DFT results

## (001) monoclinic SnGe3 surface (space group C2/m, monoclinic), 21.5 Å layer with hydrogen surface passivation
PET-OMat-S (machine-learned potential) results
surface energy γ relative to the bulk crystal and gas-phase H2: 0.517 J/m^2

## zinc-blende SiGe (space group F-43m), (110) surface, 7.9 Å film, hydrogen-capped
PET-MAD-S 1.6 (machine-learned potential) results
surface energy γ relative to the bulk crystal and gas-phase H2: 0.316 J/m^2

## (110) 3C-SiC surface (space group F-43m, cubic), 10.8 Å layer with hydrogen surface passivation
LDA results
remark: doubtful: it includes the strain energy of another functional's geometry
surface energy γ relative to the bulk crystal and gas-phase H2: -0.401 J/m^2

## Ge2Si (space group C2/c), (001) surface, 12.9 Å film, hydrogen-capped
PBEsol results
surface energy γ relative to the bulk crystal and gas-phase H2: 0.246 J/m^2

## (001) Si-I surface, 4.1 Å layer with hydrogen surface passivation
r2SCAN+rVV10 results
remark: doubtful: it includes the strain energy of another functional's geometry
surface energy γ relative to the bulk crystal and gas-phase H2: 0.592 J/m^2

## Sn2GeSi (space group P3m1), (11-20) surface, 4.3 Å film, hydrogen-capped
LDA results
remark: doubtful: it includes the strain energy of another functional's geometry
surface energy γ relative to the bulk crystal and gas-phase H2: 0.081 J/m^2

## (010) orthorhombic SnSi3 surface (space group Fmm2, orthorhombic), 4.8 Å layer with hydrogen surface passivation
PET-MAD-S 1.6 (machine-learned potential) results
surface energy γ relative to the bulk crystal and gas-phase H2: 0.372 J/m^2

## (100) orthorhombic Ge5Si surface (space group Imm2, orthorhombic), 8.0 Å layer with hydrogen surface passivation
LAK results
remark: doubtful: it includes the strain energy of another functional's geometry
surface energy γ relative to the bulk crystal and gas-phase H2: 0.228 J/m^2

## diamond-cubic Ge (space group Fd-3m), (111) surface, 16.3 Å film, hydrogen-capped
LDA results
surface energy γ relative to the bulk crystal and gas-phase H2: 0.279 J/m^2

## wurtzite SnC (space group P63mc), (10-10) surface, 15.4 Å film, hydrogen-capped
MACE-MPA-0 (machine-learned potential) results
surface energy γ relative to the bulk crystal and gas-phase H2: -0.556 J/m^2

## lonsdaleite (C) (space group P63/mmc), (10-11) surface, 4.8 Å film, hydrogen-capped
r²SCAN results
remark: doubtful: it includes the strain energy of another functional's geometry
surface energy γ relative to the bulk crystal and gas-phase H2: -0.948 J/m^2

## SnSi2 (space group I-4m2), (100) surface, 4.1 Å film, hydrogen-capped
PBEsol results
surface energy γ relative to the bulk crystal and gas-phase H2: 0.236 J/m^2